Simulation summary

When CaAg3Al2 (Cmmm, orthorhombic) is calculated with DFT-r2SCAN, the hyperbolic spectral bandwidth Δ(ħω) is 0.00 eV and the mean ε2 over 800–2500 nm (interband only, no Drude term) is 35.
We ran DFT-r2SCAN on TaNb2B4 (Immm, orthorhombic) and found that its hyperbolic spectral bandwidth Δ(ħω) is 0.00 eV and its mean ε2 over 800–2500 nm (interband only, no Drude term) is 34.
When ordered Sr0.5Ca0.5Si2 (P-3m1, trigonal) is calculated with DFT-r2SCAN, the hyperbolic spectral bandwidth Δ(ħω) is 0.00 eV and the mean ε2 over 800–2500 nm (interband only, no Drude term) is 4.1.
When Zr3TiIn (Cmcm, orthorhombic) is calculated with DFT-r2SCAN, the hyperbolic spectral bandwidth Δ(ħω) is 0.00 eV and the mean ε2 over 800–2500 nm (interband only, no Drude term) is 47.
We ran DFT-r2SCAN on Sr2Ca2Zn3 (R-3m, rhombohedral) and found that its hyperbolic spectral bandwidth Δ(ħω) is 0.00 eV and its mean ε2 over 800–2500 nm (interband only, no Drude term) is 43.
We ran DFT-r2SCAN on ScAu4Si2 (Cmmm, orthorhombic) and found that its hyperbolic spectral bandwidth Δ(ħω) is 0.00 eV and its mean ε2 over 800–2500 nm (interband only, no Drude term) is 34.
When ScPt2Al (Pmmm, orthorhombic) is calculated with DFT-r2SCAN, the hyperbolic spectral bandwidth Δ(ħω) is 0.00 eV and the mean ε2 over 800–2500 nm (interband only, no Drude term) is 21.
We ran DFT-r2SCAN on VCoNiPt (Pmmm, orthorhombic) and found that its hyperbolic spectral bandwidth Δ(ħω) is 0.00 eV and its mean ε2 over 800–2500 nm (interband only, no Drude term) is 40.
We ran DFT-r2SCAN on La2AuGa (P21/m, monoclinic) and found that its hyperbolic spectral bandwidth Δ(ħω) is 0.00 eV and its mean ε2 over 800–2500 nm (interband only, no Drude term) is 37.
When MgNiZn3 (P1, triclinic) is calculated with DFT-r2SCAN, the hyperbolic spectral bandwidth Δ(ħω) is 0.00 eV and the mean ε2 over 800–2500 nm (interband only, no Drude term) is 46.
We ran DFT-r2SCAN on ZrAu4Ga2 (R-3m) and found that its hyperbolic spectral bandwidth Δ(ħω) is 0.00 eV and its mean ε2 over 800–2500 nm (interband only, no Drude term) is 43.
When Pu2TcAu (P4/mmm, tetragonal) is calculated with DFT-r2SCAN, the hyperbolic spectral bandwidth Δ(ħω) is 0.00 eV and the mean ε2 over 800–2500 nm (interband only, no Drude term) is 49.
We ran DFT-r2SCAN on NaAmO2 (I41/amd, tetragonal) and found that its hyperbolic spectral bandwidth Δ(ħω) is 0.00 eV and its mean ε2 over 800–2500 nm (interband only, no Drude term) is 5.2.
When Mg2Rh5BeB2 (P4/mbm, tetragonal) is calculated with DFT-r2SCAN, the hyperbolic spectral bandwidth Δ(ħω) is 0.00 eV and the mean ε2 over 800–2500 nm (interband only, no Drude term) is 28.
We ran DFT-r2SCAN on LaRh3Zn2 (P6/mmm, hexagonal) and found that its hyperbolic spectral bandwidth Δ(ħω) is 0.00 eV and its mean ε2 over 800–2500 nm (interband only, no Drude term) is 48.
When Mg7Ga2Al2 (C2/m, monoclinic) is calculated with DFT-r2SCAN, the hyperbolic spectral bandwidth Δ(ħω) is 0.00 eV and the mean ε2 over 800–2500 nm (interband only, no Drude term) is 81.